Calculated properties

1. InGa2AlO6 (space group C2/c): r2SCAN+rVV10, averaged at 300 K avg. mh* 2.22 m0